Task: estimate the r2SCAN-D4/SMD//B3LYP-D4 result for Ge-Ge bond cleavage in Ge(OH)₃-GeH₃ (a cluster model of germanium) by HF₂⁻ in aqueous solution (3 additional explicit waters, etchant concentration 1 mol/L, associative mechanism, alternative to the lowest-energy path located) (remark: this method missed its lab check; ωB97M-V's barriers for Ge and SiGe are far above those from measured etch rates).
Answer: effective activation Gibbs energy at 25 °C (maximum rise above the lowest preceding minimum, reactants included) 129.7 kJ mol⁻¹

Task: estimate the ωB97M-V/C-PCM//B3LYP-D4 result for the aqueous cleavage of the Hf-O bond of Hf(OH)3-OZr(OH)3 (a cluster model of doped or mixed HfO2) by HF with H3O⁺ (3 further explicit waters, etchant at 1 mol/L, its parts already together, an alternative to the lowest path found, a path on which the metal first binds the new group) (remark: this method missed its lab check; the metal has fewer neighbors than in many solids, so may react far more easily than its film; the metal may hold too few waters; ωB97M-V's barriers on metals are below measured ones; forms with a further bridge, which can be much lower, were left out).
Answer: effective activation Gibbs energy at 25 °C (maximum rise above the lowest preceding minimum, reactants included) 105.7 kJ mol⁻¹

Q: What does ωB97M-V/C-PCM//B3LYP-D4 give for the aqueous cleavage of the Si-N bond of Si(OH)2-NH in the ring Si(OH)2NH(SiH2NH)3 (a cluster model of silicon nitride) by acid hydrolysis with H3O⁺ (3 further explicit waters, etchant at 1 mol/L, associative path) (remark: this method missed its lab check; ωB97M-V's Si-N barriers are far below those from measured etch rates)?
A: The effective activation Gibbs energy at 25 °C (maximum rise above the lowest preceding minimum, reactants included) is 38.6 kJ mol⁻¹ and the log10 of the reaction rate per bond in 1/s from the Eyring equation at 25 °C with 1 M etchant is 6.0.

Q: What does ωB97M-V/SMD//B3LYP-D4 give for the aqueous cleavage of the Si-N bond of Si(NH2)2F-NHSiH3 (a cluster model of silicon nitride) by water (helped by F⁻) (3 further explicit waters, etchant at 1 mol/L, a second alternative to the lowest path found, associative path) (remark: this method missed its lab check; ωB97M-V's Si-N barriers are far below those from measured etch rates)?
A: The effective activation Gibbs energy at 25 °C (maximum rise above the lowest preceding minimum, reactants included) is 75.9 kJ mol⁻¹.

Task: estimate the ωB97M-V/C-PCM//B3LYP-D4 result for Si–O scission in Si(OH)₃-OH by HF(aq) (no further explicit waters, etchant at 1 mol/L, associative path) (remark: this method missed its lab check).
Answer: effective activation Gibbs energy at 25 °C (maximum rise above the lowest preceding minimum, reactants included) 99.3 kJ mol⁻¹ and log10 of the reaction rate per bond in 1/s from the Eyring equation at 25 °C with 1 M etchant -4.6

Task: estimate the ωB97M-V/C-PCM//B3LYP-D4 result for the aqueous cleavage of the Si-Si bond of Si(OH)3-SiH3 (a cluster model of silicon) by water (4 further explicit waters, in pure water, associative path) (remark: this method missed its lab check).
Answer: effective activation Gibbs energy at 25 °C (maximum rise above the lowest preceding minimum, reactants included) 98.0 kJ mol⁻¹ and log10 of the reaction rate per bond in 1/s from the Eyring equation for pure water at 25 °C -4.4

Q: What does ωB97M-V/C-PCM//B3LYP-D4 give for the aqueous cleavage of the Si-C bond of Si(OH)3-CH2Cl (a cluster model of a low-k film, as made or after a plasma) by OH⁻ (3 additional explicit H₂O, etchant at 1 mol L⁻¹, associative reaction path) (remark: this method missed its lab check)?
A: The effective activation Gibbs energy at 25 °C (maximum rise above the lowest preceding minimum, reactants included) is 86.5 kJ mol⁻¹ and the log10 of the reaction rate per bond in 1/s from the Eyring equation at 25 °C with 1 M etchant is -2.4.

Task: estimate the LC-ωPBE-D3(BJ)/SMD//B3LYP-D4 result for the aqueous cleavage of the Si-O bond of Si(CH2SiH3)(OH)2-OSiH3 (a cluster model of a low-k film or a silane's monolayer) by water (associative reaction in pure water with 3 more waters included explicitly) (remark: this method missed its lab check).
Answer: effective activation Gibbs energy at 25 °C (maximum rise above the lowest preceding minimum, reactants included) 102.1 kJ mol⁻¹ and log10 of the reaction rate per bond in 1/s from the Eyring equation for pure water at 25 °C -5.1

Q: What does PBE0-D3(BJ)/SMD//B3LYP-D4 give for Si–Ge oxidation by H₂O₂(aq) in SiGe modeled as the SiH(OH)₂-GeH₃ cluster (microsolvated by 3 additional H2O, etchant at 1 M, multistep oxidative route, not the lowest identified) (remark: this method missed its lab check; ωB97M-V's barriers for Ge and SiGe are far above those from measured etch rates)?
A: The effective activation Gibbs energy at 25 °C (maximum rise above the lowest preceding minimum, reactants included) is 98.4 kJ mol⁻¹.

Task: estimate the PBE0-D3(BJ)/SMD//B3LYP-D4 result for the aqueous cleavage of the Si-O bond of Si(CH3)2-O in the ring Si(CH3)2O(SiH2O)2 (a cluster model of a low-k organosilicate) by acid hydrolysis with H3O⁺ (microsolvated by 3 additional H2O, c(etchant) = 1 mol/L, direct path without an adduct) (remark: this method missed its lab check; probably too high, as the hydronium must stay beside the bond).
Answer: effective activation Gibbs energy at 25 °C (maximum rise above the lowest preceding minimum, reactants included) 102.6 kJ mol⁻¹ and log10 of the reaction rate per bond in 1/s from the Eyring equation at 25 °C with 1 M etchant -5.2

Q: What does PBE0-D3(BJ)/SMD//B3LYP-D4 give for HF₂⁻-induced splitting of Hf(OH)₃-OHf(OH)₃ (HfO₂ model cluster) at its Hf–O bond under aqueous conditions (3 added explicit waters, c(etchant) = 1 mol/L, via initial addition of the new group to the metal) (remark: this method missed its lab check; the metal has fewer neighbors than in many solids, so may react far more easily than its film; the metal may hold too few waters; ωB97M-V's barriers on metals are below measured ones; forms with a further bridge, which can be much lower, were left out)?
A: The effective activation Gibbs energy at 25 °C (maximum rise above the lowest preceding minimum, reactants included) is 43.3 kJ mol⁻¹ and the log10 of the reaction rate per bond in 1/s from the Eyring equation at 25 °C with 1 M etchant is 5.2.

Task: estimate the ωB97M-V/C-PCM//B3LYP-D4 result for the reaction of SiCl₃-Cl with aqueous H₃O⁺ that breaks the Si-Cl bond by acid hydrolysis (3 additional explicit waters, etchant concentration 1 mol/L, associative mechanism, alternative to the lowest-energy path located) (remark: this method missed its lab check; probably too high, as the hydronium must stay beside the bond).
Answer: effective activation Gibbs energy at 25 °C (maximum rise above the lowest preceding minimum, reactants included) 100.4 kJ mol⁻¹

Task: estimate the r2SCAN-D4/SMD//B3LYP-D4 result for the aqueous cleavage of the Ge-Ge bond of Ge(GeH3)(OH)2-GeH3 (a cluster model of germanium) by two HF (3 additional explicit water molecules, 1 M preassociated etchant, direct pathway without an adduct, not the lowest pathway found) (remark: this method missed its lab check; ωB97M-V's barriers for Ge and SiGe are far above those from measured etch rates).
Answer: effective activation Gibbs energy at 25 °C (maximum rise above the lowest preceding minimum, reactants included) 137.1 kJ mol⁻¹

Task: estimate the ωB97M-V/SMD//B3LYP-D4 result for the oxidation of the Si-Si linkage in Si(SiH₃)F₂-SiH₃ (a molecular model of silicon) in aqueous media with H₂O₂ as the oxidant (explicit solvation by 3 extra waters, 1 molar etchant, oxidation in more than one elementary step) (remark: this method missed its lab check).
Answer: effective activation Gibbs energy at 25 °C (maximum rise above the lowest preceding minimum, reactants included) 64.1 kJ mol⁻¹, log10 of the reaction rate per bond in 1/s from the Eyring equation at 25 °C with 1 M etchant 1.6 and log k2 (Eyring, per bond, k2 in M⁻¹ s⁻¹, 25 °C, infinite dilution) 1.6

Task: estimate the r2SCAN-D4/SMD//B3LYP-D4 result for aqueous-phase Zn–O bond scission by HCl in the Zn(OH)(H₂O)₂–OZn(OH)(H₂O)₂ cluster model of In-, Ga-, Zn- or Sn-based oxides (IGZO, ITO, etc.) (pathway with the new ligand coordinating to the metal first, 3 additional explicit waters, preformed etchant complex at 1 mol/L) (remark: this method missed its lab check; the metal has fewer neighbors than in many solids, so may react far more easily than its film; the metal may hold too few waters; ωB97M-V's barriers on metals are below measured ones; forms with a further bridge, which can be much lower, were left out).
Answer: effective activation Gibbs energy at 25 °C (maximum rise above the lowest preceding minimum, reactants included) 43.3 kJ mol⁻¹ and log10 k (Eyring, per bond, k in s⁻¹, 25 °C, 1 M preassociated etchant) 5.2

Q: What does ωB97M-V/C-PCM//B3LYP-D4 give for the breaking of the silicon-silicon bond in Si(SiH₃)F₂-SiH₃ (a molecular model of silicon) by the H₂F₃⁻ ion in water (3 additional explicit H₂O, etchant at 1 mol L⁻¹, associative reaction path) (remark: this method missed its lab check; rough, as its top isn't a saddle)?
A: The effective activation Gibbs energy at 25 °C (maximum rise above the lowest preceding minimum, reactants included) is 69.2 kJ mol⁻¹ and the log10 of the reaction rate per bond in 1/s from the Eyring equation at 25 °C with 1 M etchant is 0.7.

Q: What does ωB97M-V/C-PCM//B3LYP-D4 give for the aqueous cleavage of the Si-C bond of SiF3-CH3 (a cluster model of a low-k organosilicate) by OH⁻ (6 further explicit waters, etchant at 1 mol/L, an alternative to the lowest path found, associative path) (remark: this method missed its lab check)?
A: The effective activation Gibbs energy at 25 °C (maximum rise above the lowest preceding minimum, reactants included) is 143.3 kJ mol⁻¹.

Task: estimate the ωB97M-V/C-PCM//B3LYP-D4 result for the aqueous cleavage of the Sn-O bond of Sn(CH3)(OH)2-OSn(OH)2CH3 (a cluster model of a tin-oxo resist) by water (hydrolysis in pure water, 3 additional explicit water molecules) (remark: this method missed its lab check; the metal has fewer neighbors than in many solids, so may react far more easily than its film; the metal may hold too few waters; ωB97M-V's barriers on metals are below measured ones; forms with a further bridge, which can be much lower, were left out).
Answer: effective activation Gibbs energy at 25 °C (maximum rise above the lowest preceding minimum, reactants included) 19.7 kJ mol⁻¹ and log10 of the reaction rate per bond in 1/s from the Eyring equation for pure water at 25 °C 9.3

Task: estimate the LC-ωPBE-D3(BJ)/SMD//B3LYP-D4 result for aqueous-phase splitting by the HF₂⁻ ion of the In–N linkage in the [In(OH)₃–NH₂]⁻ cluster representing InN at high pH (3 added explicit waters, c(etchant) = 1 mol/L, via initial addition of the new group to the metal) (remark: this method missed its lab check; continuum solvation is poor at so high a charge; the metal has fewer neighbors than in many solids, so may react far more easily than its film; the metal may hold too few waters; ωB97M-V's barriers on metals are below measured ones).
Answer: effective activation Gibbs energy at 25 °C (maximum rise above the lowest preceding minimum, reactants included) 31.4 kJ mol⁻¹ and log10 of the reaction rate per bond in 1/s from the Eyring equation at 25 °C with 1 M etchant 7.3

Q: What does LC-ωPBE-D3(BJ)/SMD//B3LYP-D4 give for the aqueous cleavage of the Si-H bond of Si(OSiH3)(SiH3)2-H (a cluster model of silicon's native oxide) by OH⁻ (3 further explicit waters, etchant at 1 mol/L, associative path) (remark: this method missed its lab check; rough, as its top isn't a saddle)?
A: The effective activation Gibbs energy at 25 °C (maximum rise above the lowest preceding minimum, reactants included) is 44.3 kJ mol⁻¹ and the log10 of the reaction rate per bond in 1/s from the Eyring equation at 25 °C with 1 M etchant is 5.0.

Task: estimate the ωB97M-V/SMD//B3LYP-D4 result for the aqueous cleavage of the Si-O bond of Si(OH)2F-OSiH3 (a cluster model of SiO2) by HF (no further explicit waters, etchant at 1 mol/L, associative path) (remark: this method missed its lab check).
Answer: effective activation Gibbs energy at 25 °C (maximum rise above the lowest preceding minimum, reactants included) 94.5 kJ mol⁻¹, log10 of the reaction rate per bond in 1/s from the Eyring equation at 25 °C with 1 M etchant -3.8 and log k2 (Eyring, per bond, k2 in M⁻¹ s⁻¹, 25 °C, infinite dilution) -3.8

Task: estimate the r2SCAN-D4/SMD//B3LYP-D4 result for the acid attack by aqueous H₃O⁺ that hydrolyzes the Si-N bond of the Si oxynitride model cluster Si(OSiH₃)₂(NH₂)-NHSiH₃ (3 additional explicit H₂O, etchant at 1 mol L⁻¹, associative reaction path) (remark: this method missed its lab check; ωB97M-V's Si-N barriers are far below those from measured etch rates).
Answer: effective activation Gibbs energy at 25 °C (maximum rise above the lowest preceding minimum, reactants included) 25.5 kJ mol⁻¹ and log10 of the reaction rate per bond in 1/s from the Eyring equation at 25 °C with 1 M etchant 8.3

Q: What does LC-ωPBE-D3(BJ)/SMD//B3LYP-D4 give for aqueous-phase, H₂PO₄⁻-mediated Si–N hydrolysis of the SiN_x cluster model SiF₃-N(SiH₃)₂ (3 additional explicit H₂O, etchant at 1 mol L⁻¹, associative reaction path) (remark: this method missed its lab check; another path, with a much lower barrier, may be taken instead; ωB97M-V's Si-N barriers are far below those from measured etch rates)?
A: The activation free energy at 25 °C (largest rise from the reactants or any earlier minimum, on or off the pathway) is 50.5 kJ mol⁻¹ and the log10 of the reaction rate per bond in 1/s from the Eyring equation at 25 °C with 1 M etchant is 4.0.

Task: estimate the r2SCAN-D4/SMD//B3LYP-D4 result for the aqueous cleavage of the Hf-N bond of Hf(OH)3-NH2 (a cluster model of the oxidised surface of a nitride of Hf) by HF2⁻ (3 further explicit waters, etchant at 1 mol/L, a path on which the metal first binds the new group) (remark: this method missed its lab check; the metal has fewer neighbors than in many solids, so may react far more easily than its film; the metal may hold too few waters; ωB97M-V's barriers on metals are below measured ones).
Answer: effective activation Gibbs energy at 25 °C (maximum rise above the lowest preceding minimum, reactants included) 49.2 kJ mol⁻¹ and log10 of the reaction rate per bond in 1/s from the Eyring equation at 25 °C with 1 M etchant 4.2